DFT results

We ran HSE on La2TiNbO3N3 (space group Pm) and found that its calculated least direct gap is 2.54 eV and its density is 6.64 g/cm³.